r²SCAN predicts that a Ga atom (bonded to 4 O; to 5 O without the defect; 2.25 Å from the defect) at an O vacancy (charge 0; the missing O was bonded to 3 Ga; nearest metals Ga at 1.4 Å, Ga at 1.8 Å, Ga at 2.2 Å, Ga at 2.8 Å and Ga at 3.0 Å) in amorphous Ga2O3 (remark: such values missed their lab check; a learned potential made the glass) has a ⁷¹Ga C_Q of 25.9 MHz and an electric field gradient asymmetry parameter of 0.36.

r2SCAN with semicore states predicts that a Ga atom (bonded to 4 O at 1.85 to 1.87 Å) in In-Ga-O in the amorphous phase (In:Ga at. ratio 1:5) (defect-free quenched configuration #3) (remark: such values missed their lab check; a learned potential made the glass) has a ⁷¹Ga C_Q of 27.5 MHz.